DFT results

At the r2SCAN level, H_i in amorphous InGaZnO4 with a low mass density of 5.53 g/cm³ (-1 charge state, hydroxyl O coordinated to Ga (1.95 Å), Zn (2.19 Å) and In (2.39 Å), H 2.15 Å from its second-nearest O) (remark: a learned potential made the glass; this method's wavenumbers just missed their lab check) shows an ω(O-H), harmonic stretch of 3629 cm-1, a d_O-H of 0.972 Å and a net Bader charge of H of 0.59 e.